First-principles data

According to r2SCAN+rVV10, YSi(010) on ZnF2(110), fit 3 (remark: this method failed a lab check: work of separation) has a work per unit area to separate the interface into two free surfaces of 1.57 J m⁻².
According to r2SCAN+rVV10 with HSE06 band edges, a GaSb(100)/SnO(001) heterostructure has a VBO (GaSb − SnO) of 0.528 eV and a CBO (GaSb − SnO) of 0.900 eV.